Formula	Case	Theory	Remark	Result
dissociation of adsorbed cyclo[C(C(C)(CH2))CCC(CH3)(O)CHCH] into cyclo[C(C(C)(CH))CCC(CH3)(O)CHCH]* and H* on Ru(10-11)	-	harmonic transition-state theory on r²SCAN+rVV10//rev-vdW-DF2	the same calculation in rev-vdW-DF2 missed its lab check on barriers	log10 k_fwd (s⁻¹) at 200 °C 6.7; log10 k_fwd (s⁻¹) at 300 °C 7.9; log10 k_fwd (s⁻¹) at 400 °C 8.7; log10 of the reverse rate coefficient in s⁻¹ per surface site at 300 °C, for unit coverages of the reacting species 6.6
surface reaction NH* + O* → OH* + N* on the Rh(111) surface	-	harmonic transition-state theory on optB88-vdW//rev-vdW-DF2	the same calculation in rev-vdW-DF2 missed its lab check on barriers	log10 of the forward rate constant in site⁻¹ s⁻¹ at 200 °C and unit coverages -2.4; log10 of the forward rate constant in site⁻¹ s⁻¹ at 300 °C and unit coverages 0.3; log10 of the forward rate constant in site⁻¹ s⁻¹ at 400 °C and unit coverages 2.3; log10 of the reverse rate coefficient in s⁻¹ per surface site at 300 °C, for unit coverages of the reacting species 3.2
the reaction CH3N(CH3)CH2CN(CH3)CH3* → CH3N(CH3)CH2C* + N(CH3)2* on Al/Ni-terminated NiAl(110)	-	harmonic transition-state theory on RPBE//rev-vdW-DF2	-	log10 k_fwd (s⁻¹) at 200 °C 9.4; log10 k_fwd (s⁻¹) at 300 °C 10.2; log10 k_fwd (s⁻¹) at 400 °C 10.7; log10 of the reverse rate coefficient in s⁻¹ per surface site at 300 °C, for unit coverages of the reacting species 5.0
the reaction Ti(C2H5)F3* + H* → TiF3* + C2H6* on Al-terminated Al3Ti(110)	-	harmonic transition-state theory on RPBE//rev-vdW-DF2	-	log10 of the forward rate constant in site⁻¹ s⁻¹ at 200 °C and unit coverages 8.0; log10 of the forward rate constant in site⁻¹ s⁻¹ at 300 °C and unit coverages 9.0; log10 of the forward rate constant in site⁻¹ s⁻¹ at 400 °C and unit coverages 9.7; log10 of the reverse rate coefficient in s⁻¹ per surface site at 300 °C, for unit coverages of the reacting species 3.5
bromine transfer from adsorbed SiBrCl2 to the Si-terminated (10-11) surface of hexagonal MoSi2 to form adsorbed SiCl2	-	harmonic transition-state theory on r²SCAN+rVV10//rev-vdW-DF2	the same calculation in rev-vdW-DF2 missed its lab check on barriers; the surface itself rearranges	log10 k_fwd (s⁻¹) at 200 °C 12.3; log10 k_fwd (s⁻¹) at 300 °C 12.4; log10 k_fwd (s⁻¹) at 400 °C 12.5; log10 of the reverse rate coefficient in s⁻¹ per surface site at 300 °C, for unit coverages of the reacting species 3.0
splitting of adsorbed BHN(C(CH3)(NCH3))(CH3) into surface-bound BH and N,N'-dimethylacetamidinate fragments on the (111) face of nickel	Me-amd: N,N'-dimethylacetamidinate	harmonic transition-state theory on optB88-vdW//rev-vdW-DF2	the same calculation in rev-vdW-DF2 missed its lab check on barriers	log10 k_fwd (s⁻¹) at 200 °C 4.5; log10 k_fwd (s⁻¹) at 300 °C 6.0; log10 k_fwd (s⁻¹) at 400 °C 7.1; log10 of the reverse rate coefficient in s⁻¹ per surface site at 300 °C, for unit coverages of the reacting species 9.6
reaction Mo((CH3)3CN)2(N(CH3)2)2* → Mo(CH3C(CH2)(CH3)N)((CH3)3CN)(N(CH3)2)2* + H* on Mo(110) precovered with 1.1 (CH3)3CN per nm²	1.75 nm² cell	harmonic transition-state theory on r²SCAN+rVV10//rev-vdW-DF2	the same calculation in rev-vdW-DF2 missed its lab check on clean surfaces' barriers; an adsorbed state may be short-lived; may be too fast, as any rise to the separated fragments isn't counted	log10 k_fwd (s⁻¹) at 200 °C 5.1; log10 k_fwd (s⁻¹) at 300 °C 6.5; log10 k_fwd (s⁻¹) at 400 °C 7.4
AlHCl* → AlH* + Cl* on Co(0001)	-	harmonic transition-state theory on RPBE//rev-vdW-DF2	the saddle is mainly another motion than the bond's breaking	log10 k_fwd (s⁻¹) at 200 °C 11.9; log10 k_fwd (s⁻¹) at 300 °C 12.0; log10 k_fwd (s⁻¹) at 400 °C 12.0; log10 of the reverse rate coefficient in s⁻¹ per surface site at 300 °C, for unit coverages of the reacting species 11.1
the reaction cyclo[CCCH2CH2CCCH2CH2]* → cyclo[CCCH2CH2CCCH2CH]* + H* on Ir(211)	-	harmonic transition-state theory on RPBE//rev-vdW-DF2	-	log10 k_fwd (s⁻¹) at 200 °C 7.0; log10 k_fwd (s⁻¹) at 300 °C 8.0; log10 k_fwd (s⁻¹) at 400 °C 8.8; log10 of the reverse rate coefficient in s⁻¹ per surface site at 300 °C, for unit coverages of the reacting species 3.6
Al–Br bond cleavage in Al(N(CH3)2)Br2* yielding Al(N(CH3)2)Br* and Br* on the Al/Sc termination of Al3Sc(111)	-	harmonic transition-state theory on rev-vdW-DF2	this method missed its lab check on barriers	log10 k_fwd (s⁻¹) at 200 °C 12.9; log10 k_fwd (s⁻¹) at 300 °C 12.9; log10 k_fwd (s⁻¹) at 400 °C 13.0; log10 of the reverse rate coefficient in s⁻¹ per surface site at 300 °C, for unit coverages of the reacting species 10.3; log10 of the reactive sticking coefficient at 300 °C 0.0
dissociation of adsorbed SiH3Cl into adsorbed SiH2Cl and H on the Si-terminated (111) surface of C54-phase TiSi2 with 8.8 preadsorbed Si atoms per nm²	1.36 nm² cell	harmonic transition-state theory on optB88-vdW//rev-vdW-DF2	the same calculation in rev-vdW-DF2 missed its lab check on clean surfaces' barriers	log10 k_fwd (s⁻¹) at 200 °C 1.5; log10 k_fwd (s⁻¹) at 300 °C 3.2; log10 k_fwd (s⁻¹) at 400 °C 4.4; log10 of the reverse rate coefficient in s⁻¹ per surface site at 300 °C, for unit coverages of the reacting species 0.1; log10 of the reactive sticking coefficient at 300 °C -8.6
formation of SiH3SiH2* and HCl* from Si2H6* and Cl* on the Si-terminated (011) facet of IrSi (unit cell with b < a < c)	-	harmonic transition-state theory on RPBE//rev-vdW-DF2	-	log10 of the forward rate constant in site⁻¹ s⁻¹ at 200 °C and unit coverages -0.1; log10 of the forward rate constant in site⁻¹ s⁻¹ at 300 °C and unit coverages 2.1; log10 of the forward rate constant in site⁻¹ s⁻¹ at 400 °C and unit coverages 3.6